When ilmenite-type nickel titanium oxide is calculated with r²SCAN, the bulk modulus B<sub>0</sub> is 203 GPa.

When a 2D form of ZrHf<sub>2</sub>S<sub>3</sub>Se<sub>3</sub> (No. 8) (3 layers) is calculated with vdW-DF-C09 (remark: doubtful), the conduction band minimum below the vacuum level is 5.20 eV.